First-principles data

gaseous GeCl2(OMe2), name: dichloro(dimethyl ether)germanium by ωB97M-V without VV10//ωB97X-D3(BJ) (remark: not checked against measurements) → mean static electronic polarizability volume α′ 13.9 Å3
gaseous SrCp, name: (cyclopentadienyl)strontium by ωB97M-V without VV10//ωB97X-D3(BJ) (remark: not checked against measurements) → mean static electronic polarizability volume α′ 31.2 Å3
gaseous MoOBr, name: bromooxomolybdenum by ωB97M-V without VV10//ωB97X-D3(BJ) (remark: not checked against measurements) → mean static electronic polarizability volume α′ 10.4 Å3
gaseous Ru(dmae), name: (2-dimethylaminoethoxo)ruthenium by ωB97M-V without VV10//ωB97X-D3(BJ) (remark: not checked against measurements; a ground state's spin is unsure) → mean static electronic polarizability volume α′ 16.6 Å3
gaseous La(SMe)3, name: tris(methanethiolato)lanthanum by ωB97M-V without VV10//ωB97X-D3(BJ) (remark: not checked against measurements) → mean static electronic polarizability volume α′ 23.3 Å3
gaseous ZnMe(iBu), name: isobutyl(methyl)zinc by ωB97M-V without VV10//ωB97X-D3(BJ) (remark: not checked against measurements) → mean static electronic polarizability volume α′ 13.4 Å3
gaseous SnCl(OH)2, name: chlorodihydroxotin by ωB97M-V without VV10//ωB97X-D3(BJ) (remark: not checked against measurements) → mean static electronic polarizability volume α′ 9.69 Å3
gaseous TaCl4(OAc), name: (acetato)tetrachlorotantalum by ωB97M-V without VV10//ωB97X-D3(BJ) (remark: not checked against measurements) → mean static electronic polarizability volume α′ 19.4 Å3
gaseous SnMe3(vinyl), name: trimethyl(vinyl)tin by ωB97M-V without VV10//ωB97X-D3(BJ) (remark: not checked against measurements) → mean static electronic polarizability volume α′ 15.5 Å3
gaseous AlMe2(SiCl3), name: dimethyl(trichlorosilyl)aluminium by ωB97M-V without VV10//ωB97X-D3(BJ) (remark: not checked against measurements) → mean static electronic polarizability volume α′ 18.0 Å3
gaseous Si(NMe2)3, name: tris(dimethylamido)silicon by ωB97M-V without VV10//ωB97X-D3(BJ) (remark: not checked against measurements) → mean static electronic polarizability volume α′ 20.5 Å3
gaseous BHF, name: fluorohydridoboron by ωB97M-V without VV10//ωB97X-D3(BJ) (remark: not checked against measurements) → mean static electronic polarizability volume α′ 3.03 Å3
gaseous GeH2(C2H4), name: (ethylene)dihydridogermanium by ωB97M-V without VV10//ωB97X-D3(BJ) (remark: not checked against measurements) → mean static electronic polarizability volume α′ 10.3 Å3
gaseous Ge(CH2Ph)Cl3, name: (benzyl)trichlorogermane by ωB97M-V without VV10//ωB97X-D3(BJ) (remark: not checked against measurements) → mean static electronic polarizability volume α′ 22.6 Å3
gaseous ScCp, name: (cyclopentadienyl)scandium by ωB97M-V without VV10//ωB97X-D3(BJ) (remark: not checked against measurements) → mean static electronic polarizability volume α′ 24.1 Å3
gaseous SnH3(NEt2), name: (diethylamido)trihydridotin by ωB97M-V without VV10//ωB97X-D3(BJ) (remark: not checked against measurements) → mean static electronic polarizability volume α′ 14.9 Å3
gaseous SiOCl, name: chlorooxosilicon by ωB97M-V without VV10//ωB97X-D3(BJ) (remark: not checked against measurements) → mean static electronic polarizability volume α′ 6.72 Å3
gaseous Nb(NtBu)H2, name: (tert-butylimido)dihydridoniobium by ωB97M-V without VV10//ωB97X-D3(BJ) (remark: not checked against measurements) → mean static electronic polarizability volume α′ 17.2 Å3
gaseous SiH(OEt)2, name: diethoxohydridosilicon by ωB97M-V without VV10//ωB97X-D3(BJ) (remark: not checked against measurements) → mean static electronic polarizability volume α′ 13.6 Å3
gaseous OsOF2, name: difluorooxoosmium by ωB97M-V without VV10//ωB97X-D3(BJ) (remark: not checked against measurements) → mean static electronic polarizability volume α′ 5.90 Å3
gaseous TeH(NHMe), name: hydrido(methylamido)tellurium by ωB97M-V without VV10//ωB97X-D3(BJ) (remark: not checked against measurements) → mean static electronic polarizability volume α′ 9.53 Å3
gaseous RuH2(CO)3, name: tricarbonyldihydridoruthenium by ωB97M-V without VV10//ωB97X-D3(BJ) (remark: not checked against measurements) → mean static electronic polarizability volume α′ 12.5 Å3
gaseous Fe(C4H6)(CO), name: (butadiene)(carbonyl)iron by ωB97M-V without VV10//ωB97X-D3(BJ) (remark: not checked against measurements; spin-contaminated) → mean static electronic polarizability volume α′ 14.2 Å3
gaseous Si(NMe2)2(OMe), name: bis(dimethylamido)(methoxo)silicon by ωB97M-V without VV10//ωB97X-D3(BJ) (remark: not checked against measurements) → mean static electronic polarizability volume α′ 17.6 Å3